DFT results

formula, system, theory, remark, "electrostatic potential offset of layer 2 relative to layer 1 (averaged over each layer's atoms, layers labelled from the bottom) [mV]", electron transfer into layer 2 from the underlying layer 1 [×10¹² cm⁻²], "electrostatic potential offset of layer 3 relative to layer 2 (averaged over each layer's atoms, layers labelled from the bottom) [mV]", electron transfer into layer 3 from the underlying layer 2 [×10¹² cm⁻²], "electrostatic potential offset of layer 4 relative to layer 3 (averaged over each layer's atoms, layers labelled from the bottom) [mV]", electron transfer into layer 4 from the underlying layer 3 [×10¹² cm⁻²]
a 5-layer stack of BN in Ab Bc Cb Bc Cb stacking, "sites lettered from the bottom, anions in capitals", r2SCAN+rVV10, not checked against measurements, 142.5, -3.29, 5.7, -0.02, -1.9, 0.00